Computed values

Q: What does GGA-PBEsol give for BaIn4As2 (C2/m)?
A: The energy of formation is -0.29 eV per atom.

Q: What does mBEEF give for AlTaNi2 (P4/mmm)?
A: The energy of formation is -0.49 eV per atom.

Task: estimate the GAM result for ZnAuAlTe4 (I-4) (remark: doubtful: it includes the strain energy of another functional's geometry).
Answer: energy of formation 0.07 eV per atom

Q: What does r²SCAN give for gallium(III) selenide (P61)?
A: The energy of formation is -0.70 eV per atom.
As measured, Ga2Se3 (phase not stated) has a formation enthalpy of -405.85 kJ/mol (298 K).